Simulation summary

PBEsol predicts that ZrCu2S3 (C2/m, no. 12) has a heat of formation of -0.93 eV atom⁻¹.
SevenNet-l3i5 (machine-learned potential) predicts that In2Er2S (R-3m, no. 166) has a heat of formation of -0.92 eV atom⁻¹.
HSE06 gives SnPtRh2 (P4/mmm, no. 123) a heat of formation of -0.49 eV atom⁻¹.
LDA gives NbZr2HfN4 (Pmm2, no. 25) a heat of formation of -1.98 eV atom⁻¹.
r2SCAN predicts that CsNO2 (Imm2) has a heat of formation of -0.97 eV atom⁻¹. In the lab, CsNO2 (Pm-3m) shows a formation enthalpy of -85 kcal/mol (298 K).
HSE06 predicts that In2MgSr (Fm-3m, no. 225) has a heat of formation of -0.32 eV atom⁻¹.
PET-MAD-S 1.6 (machine-learned potential) gives PdTaHfSb3 (I212121, no. 24) a heat of formation of -0.34 eV atom⁻¹.
r2SCAN gives CaB2SnO6 (R-3c, no. 167) a heat of formation of -2.62 eV atom⁻¹.
PET-OMat-S (machine-learned potential) gives NiPtSi4 (R-3m, no. 166) a heat of formation of -0.36 eV atom⁻¹.
r2SCAN gives SnCr2CoO6 (R3, no. 146) a heat of formation of -1.96 eV atom⁻¹.
HSE06 predicts that AlNbTiC (P-3m1, no. 164) has a heat of formation of -0.77 eV atom⁻¹.
HSE06 predicts that TiSi4C5 (P3m1, no. 156) (remark: doubtful: it includes the strain energy of another functional's geometry) has a heat of formation of -0.24 eV atom⁻¹.
r2SCAN gives Rh3Pd (P-6m2, no. 187) a heat of formation of 0.09 eV atom⁻¹.
PET-OMAD-S+D3(BJ) (machine-learned potential) predicts that Ga4LuN5 (I4/m, no. 87) has a heat of formation of -0.56 eV atom⁻¹.
PBEsol gives ZnPt2Si2 (C2/m) a heat of formation of -0.53 eV atom⁻¹.
MACE-MPA-0 (machine-learned potential) gives In2Rh3Mg (P-3m1, no. 164) a heat of formation of -0.53 eV atom⁻¹.